{"compound": "clean Cu(111) surface", "system": "reaction HfCp(NMe2)3 → C11H22HfN3* + H* (by C-H scission; HfCp(NMe2)3 = (cyclopentadienyl)tris(dimethylamido)hafnium) at a full inhibitor layer of diethyl sulfide (bound by Et2S → C4H9S* + ½ H2; 2.7 per nm²), 1.48 nm² cell", "method": "optB88-vdW//r2SCAN+rVV10", "remark": "not checked against measurements; an unconfirmed saddle", "transition-state energy (relative to the separated reactants) [eV]": 0.49, "activation barrier (from the adsorbed state) [eV]": 1.44, "shift of the transition-state energy by the inhibitor (inhibited less uninhibited surface, each at its best site) [eV]": 1.03}
{"compound": "amorphous Si3N4 with 4.3 NH2 and 4.3 NH per nm²", "system": "reaction [C5H7O2]* + MoCl5 → Cl* + [C5H7O2]MoCl4 at a full inhibitor layer of acetylacetone (enol) (bound by Hacac + NH2* → C5H7O2* + NH3; 3.4 per nm²), less one molecule per cell,, 1.16 nm² cell", "method": "rev-vdW-DF2//r2SCAN+rVV10", "remark": "not checked against measurements; its edge-sharing tetrahedra may be unusually reactive; one patch of a glass that a learned potential made; the slab has a lower form", "transition-state energy (relative to the separated reactants) [eV]": 1.79, "activation barrier (from the adsorbed state) [eV]": 3.16, "reaction energy (from the separated reactants to the adsorbed products) [eV]": -0.14, "reaction energy (from the separated reactants to the separated products) [eV]": -0.72}
{"compound": "amorphous Si28B6P4O75 (BPSG, 3 B : 2 P : 14 Si)", "system": "reaction Si-O + NH3 → Si-NH2 + H-O of one molecule with one Si-O bond, at one 1.64 Å bond picked as typical, with the attacked Si bonded to 4 O, and the leaving O to 2 Si at an angle of 128° to the bond", "method": "r2SCAN+rVV10", "remark": "barely checked against measurements; the glass is a bond-switching model; probably about 0.2 eV too low, to judge by coupled cluster on molecules", "transition-state energy (relative to the free gas and the empty glass) [eV]": 1.70}
{"compound": "amorphous SiCN:H dielectric whose H atomic fraction is 21% (represented by Si46N32C26H28)", "system": "reaction Si-N + HF → Si-F + H-N of one molecule with one Si-N bond, lowest found in a search over such bonds", "method": "PBE0-D3(BJ) on r2SCAN+rVV10 geometries", "remark": "barely checked against measurements; the glass is a bond-switching model; this glass's gap and easiest reactions may be those of defects; probably about 0.2 eV too low, to judge by coupled cluster on molecules", "transition-state energy (relative to the free gas and the empty glass) [eV]": -0.16}
{"compound": "OH-terminated amorphous Al2O3 (7.2 OH nm⁻²)", "system": "reaction HfCl4 → HfCl3* + Cl*, 1.11 nm² cell", "method": "HSE06-D3(BJ)//r2SCAN+rVV10", "remark": "r2SCAN+rVV10 missed its lab check on barriers; one patch of a glass that a learned potential made; other bonds change too; the slab has a lower form", "transition-state energy (relative to the separated reactants) [eV]": -2.57}
{"compound": "OH-terminated amorphous SiO2 (4.1 OH nm⁻²)", "system": "reaction Ru(tmm)(CO)3 → Ru(tmm)(CO)2* + CO (Ru(tmm)(CO)3 = tricarbonyl(trimethylenemethane)ruthenium) at a full inhibitor layer of tris(dimethylamino)(methyl)silane (bound by SiMe(NMe2)3 + H* → SiC5H15N2* + C2H7N; 1.4 per nm²), 1.45 nm² cell", "method": "rev-vdW-DF2//r2SCAN+rVV10", "remark": "not checked against measurements; one patch of a glass that a learned potential made; the slab has a lower form", "transition-state energy (relative to the separated reactants) [eV]": 1.43, "activation barrier (from the adsorbed state) [eV]": 2.02, "shift of the transition-state energy by the inhibitor (inhibited less uninhibited surface, each at its best site) [eV]": 0.34, "reaction energy (from the separated reactants to the adsorbed products) [eV]": 1.40, "reaction energy (from the separated reactants to the separated products) [eV]": 1.10}
{"compound": "clean W(110) surface", "system": "reaction AlMe3 → AlMe2* + Me* (AlMe3 = trimethylaluminium) at a full inhibitor layer of bis(dimethylamino)dimethylsilane (bound by SiMe2(NMe2)2 → SiC4H12N* + C2H6N*; 1.3 per nm²), less one molecule per cell,, 1.48 nm² cell", "method": "r2SCAN+rVV10", "remark": "not checked against measurements; from a constrained structure, not a true saddle", "transition-state energy (relative to the separated reactants) [eV]": -2.02, "activation barrier (from the adsorbed state) [eV]": 0.18}
{"compound": "amorphous Si2N2O network", "system": "reaction Si-O + H2O → Si-OH + H-O of one molecule with one Si-O bond, at one 1.61 Å bond picked as typical, with the attacked Si bonded to 3 O and 1 N, and the leaving O to 2 Si at an angle of 122° to the bond", "method": "rev-vdW-DF2 on r2SCAN+rVV10 geometries", "remark": "barely checked against measurements; a learned potential made the glass; probably about 0.2 eV too low, to judge by coupled cluster on molecules; the attacked bond doesn't fully break", "transition-state energy (relative to the free gas and the empty glass) [eV]": 2.30, "activation barrier (from the molecule's lowest state beside the bond) [eV]": 2.39}
{"compound": "clean Ru(0001) surface", "system": "reaction Hf(NEtMe)4 → C12H31HfN4* + H* (by C-H scission; Hf(NEtMe)4 = tetrakis(ethylmethylamido)hafnium) at a full inhibitor layer of butanethiol (bound by BuSH → C4H9S* + ½ H2; 5.7 per nm²), less one molecule per cell,, 1.57 nm² cell", "method": "rev-vdW-DF2//r2SCAN+rVV10", "remark": "not checked against measurements", "transition-state energy (relative to the separated reactants) [eV]": 1.54, "activation barrier (from the adsorbed state) [eV]": 2.17, "shift of the transition-state energy by the inhibitor (inhibited less uninhibited surface, each at its best site) [eV]": 4.24, "reaction energy (from the separated reactants to the adsorbed products) [eV]": 1.07}
{"compound": "clean TiN (100) facet", "system": "reaction [C2H3O2]* + MoO2Br2 → Br* + [C2H3O2]MoO2Br* at a full inhibitor layer of acetic acid (bound by AcOH → C2H3O2* + ½ H2; 5.6 per nm²), 1.78 nm² cell", "method": "r2SCAN+rVV10", "remark": "not checked against measurements; from a constrained structure, not a true saddle; the constraint may raise the top", "transition-state energy (relative to the separated reactants) [eV]": 0.37}
{"compound": "clean Mo(110) surface", "system": "reaction [C2H5O]* + Ru(EtCp)2 → EtCp* + [C2H5O]Ru(EtCp) (Ru(EtCp)2 = bis(ethylcyclopentadienyl)ruthenium) at a full inhibitor layer of ethanol (bound by EtOH → C2H5O* + ½ H2; 5.9 per nm²), 1.54 nm² cell", "method": "r2SCAN+rVV10", "remark": "not checked against measurements; a structure isn't fully relaxed; an inhibitor lifts off the surface, over an unknown barrier; from a constrained structure, not a true saddle", "transition-state energy (relative to the separated reactants) [eV]": 4.86, "activation barrier (from the adsorbed state) [eV]": 5.55}
{"compound": "hydrogenated a-SiC containing 42 atom % H (Si40C44H60 supercell)", "system": "reaction Si-H + H2 → Si-H + H2 of one molecule with one Si-H bond, mean over 3 typical bonds", "method": "r2SCAN on r2SCAN+rVV10 geometries", "remark": "barely checked against measurements; the glass is a bond-switching model; probably about 0.2 eV too low, to judge by coupled cluster on molecules", "transition-state energy (relative to the free gas and the empty glass) [eV]": 2.78, "activation barrier (from the molecule's lowest state beside the bond) [eV]": 2.54}